Simulation summary

According to PBEsol on r2SCAN+rVV10 geometries, a free-standing (001) film of 6 cation layers cut from polar orthorhombic (Pca21) HfO2 (polar axis c, 1×2 cell, with 2 × (OH⁻ added on the positive face and H⁺ added on the negative face), doped with 1 Be for Hf and 1 O vacancy per 52 Å² cell, dopants in the middle layers) (remark: not checked against measurements; includes a rearrangement of a face; sensitive to the arrangement of H; its sign can depend on which middle layer the dopants took) has a change on doping in the vacuum-level step (polarization's positive face minus polarization's negative face) of -1.60 eV. According to HSE06 (relaxed in HSE06), interstitial Cl in amorphous Ga-Zn oxide (Ga:Zn = 5:1) (at a site where it rests at charge -1 as a chloride ion, with Cl bonded to Zn at 2.24 Å, Zn at 2.45 Å, Fermi level at the conduction band minimum, against ½Cl2) (remark: a learned potential made the glass; not checked against measurements; one site in one model; includes a lasting rearrangement of the glass) has a formation energy (charge -1) of -1.18 eV. At the harmonic transition-state theory on r2SCAN+rVV10//rev-vdW-DF2 level, the reaction MoCp2* → Mo(Cp)* + (Cp)* on Mo/N-terminated β-Mo2N(001) (remark: the same calculation in rev-vdW-DF2 missed its lab check on barriers; an adsorbate's ring lies on the surface, and has nearly left its metal) shows a log10 of the forward rate constant in s⁻¹ (200 °C) of 8.2, a log10 of the forward rate constant in s⁻¹ (300 °C) of 9.3 and a log10 of the forward rate constant in s⁻¹ (400 °C) of 10.1. According to HSE06 ΔSCF on r2SCAN+rVV10 geometries, a surface Mg atom (bonded to 5 O; 2.2 Å below the adsorbate-free surface's top heavy atom) beside intact adsorbed Mo(CO)6 on MgO(100) (clean surface) (surface concentration Γ = 0.71 nm⁻²) (remark: its lab check passed, but had no case like this; a bond of the surface opens) has a core-level Mg 2p3/2 binding-energy shift (relative to the substrate's own line) of 0.48 eV. At the r2SCAN level, B on In's site in InAl3P4 in P-43m (an ordered alloy) shows a Bader charge of the B atom (defect charge 0) of 0.55 e. At the PBE0-D3(BJ)/SMD//B3LYP-D4 level, the cleavage of the Y–O bond by HCl in water for the Y(OH)2(H2O)-OY(OH)2(H2O) cluster model of Y2O3 (extra explicit H2O: 3, etchant: 1 M and pre-associated, path: alternative to the lowest found, first step: metal binds the incoming group) (remark: this method missed its lab check; the metal has fewer neighbors than in many solids, so may react far more easily than its film; the metal may hold too few waters; ωB97M-V's barriers on metals are below measured ones; forms with a further bridge, which can be much lower, were left out) shows a Gibbs energy barrier at 25 °C (largest rise from the reactants or any minimum reached first) of 50.1 kJ/mol. According to LDA, BaZrO3 (perovskite, 8 f.u.) with Y-for-Zr substitution (×2) and O vacancy (×1) (lowest-total-energy arrangement found, relaxed lattice and positions, Pmm2, c ≥ b ≥ a in pseudocubic axes) (remark: not checked against measurements; the cell is polar, so this may be a frozen ferroelectric's response; includes local shifts around the defects) has an ionic polarization from formal charges of 2.6 μC/cm². At the HSE06 ΔSCF on r2SCAN+rVV10 geometries level, an O atom (bonded to As and Ga of the surface) of adsorbed atomic O on In0.5Ga0.5As(110) (clean surface) (surface concentration Γ = 0.69 nm⁻²) (remark: its lab check passed, but had no case like this; the alloy is an ordered stand-in; a bond of the surface opens) shows a core-level O 1s binding energy (from the vacuum level of the adsorbate-free surface, calibrated to one measured line) of 534.63 eV.